First-principles data

SiH3I(ads) → SiH2I(ads) + H(ads) on TiSi(210) (Si termination, b < c < a setting) | optB88-vdW//rev-vdW-DF2 (remark: not checked against measurements) | ΔEr (each adsorbed species calculated separately) 0.03 eV
Cl-terminated Si(001)-(2×1) under −3.0% biaxial strain, reaction SiH4(g) + Cl* → H* + SiH3Cl(g) (exchange with a surface group; the two bonds swap partners) at a surface Si atom, 2.22 nm² supercell | HSE06-D3(BJ)//r²SCAN+rVV10 (remark: not checked against measurements; includes a rearrangement after desorption) | ΔE_des of the gaseous product -0.22 eV